Computed values

Crystal  Symmetry  Theory  Result
In2B3As3Sb2  Imm2, orthorhombic  r2SCAN  theoretical density 5.800 g/cm³; average nearest-neighbor distance 2.231 angstrom; a 3.397 angstrom; unit-cell parameter b 3.881 angstrom; lattice constant c 31.72 angstrom; mean bond length between the In site and its 4 nearest neighbours 2.842 angstrom
YAl2CNO  R-3m, rhombohedral  r2SCAN  theoretical density 4.192 g/cm³; average nearest-neighbor distance 1.992 angstrom; a 3.352 angstrom; lattice constant c 45.16 angstrom; mean bond length between the Y site and its 6 nearest neighbours 2.380 angstrom